Calculated properties

At the one-shot HSE06 on r2SCAN+rVV10 orbitals and geometries level, a free-standing (111) slab of monoclinic (P21/c) Hf₀.₅Zr₀.₅O₂ with 5 cation layers (Hf and Zr alternating plane by plane, 1 surface O swapped for 2 F apiece on each side of a cell of area 49 Å²) (remark: not checked against measurements) shows a surface energy σ (mean of both faces, relative to the crystal and free HF and H2O at 0 K) of 0.58 J/m², an E_form referenced to monoclinic P21/c bulk and free molecular HF and H₂O at 0 K of 176.0 meV per cation, an energy of the exchange reaction between the bare film and HF, evolving H₂O, per O replaced by 2 F (negative if exothermic) of -2.196 eV and an ionisation energy change ΔIE from the bare film (bulk band-edge reference, two-face average) of 0.69 eV. At the r2SCAN+rVV10 level, a slab model of the tetragonal HfO₂ (112) surface (P42/nmc, free-standing, 8 cation layers) (top and bottom surfaces each with 3 O swapped for as many NH per 36 Å², Miller indices of the 3.6 × 3.6 × 5.2 Å cell) (remark: not checked against measurements) shows a surface energy σ (mean of both faces, relative to the crystal and free NH3 and H2O at 0 K) of 3.14 J/m², an E_form referenced to monoclinic P21/c bulk and free molecular NH₃ and H₂O at 0 K of 1017.9 meV per cation, an E(parent bulk) − E(monoclinic P21/c bulk) of 127.8 meV per cation and a reaction energy ΔE per replacement of O with NH on the pristine film, consuming NH₃ and releasing H₂O (negative if favourable) of 0.794 eV. At the LDA on r2SCAN+rVV10 geometries level, a free-standing (101) film of 8 cation layers cut from polar orthorhombic (Pca21) ZrO2 (polar axis c, 1×2 cell, with 1 × (O²⁻ added on the positive face and O²⁻ taken off on the negative face) per 74 Å² cell) (remark: not checked against measurements) shows a surface energy σ (mean of both faces) of 1.86 J/m², an excess energy over the monoclinic bulk crystal (space group P21/c) of 577.2 meV per cation, an E(parent bulk) − E(monoclinic P21/c bulk) of 40.1 meV per cation, a ΔE per added surface charge pair vs. the bare slab (ΔE < 0 is favorable) of -1.539 eV and an electron potential energy in vacuum outside the positive polar surface minus that outside the negative one of 0.36 eV. According to r2SCAN+rVV10//rev-vdW-DF2, VSi₂(101̄3) (P6₂22) (outer planes as cut: V/Si2/Si/V2 at depths of 0.0/0.3/0.6/0.9 Å) (remark: not checked against measurements) has a surface energy σ (at mid-range chemical potentials) of 2.84 J/m².